Simulation summary

When a C atom (bonded to 2 C, and to 3 Cu of the surface; one of 2 alike) of intact adsorbed 3-hexyne on clean Cu(111) (coverage 0.67 per nm²) is calculated with r²SCAN+rVV10, the shortest C–C bond length is 1.37 Å, the longest C–C bond length is 1.52 Å, the shortest C–Cu bond length to the surface is 2.06 Å, the d_max(C–Cu) to the surface is 2.12 Å and the height above the topmost non-hydrogen atom of the adsorbate-free surface is 1.5 Å.
When a C atom (bonded to 3 C) of intact adsorbed Ru(EtCp)2 on bare cubic TaN(100), distorted (coverage 0.65 per nm²) is calculated with r²SCAN+rVV10 (remark: the thin slab distorts; the surface is metastable, as it has a lower form; a lower magnetic state wasn't used; partly dissociated, with a bond stretched by over 18%; a bond of the surface opens), the shortest C–C bond length is 1.39 Å, the longest C–C bond length is 1.49 Å and the height above the topmost non-hydrogen atom of the adsorbate-free surface is 2.5 Å.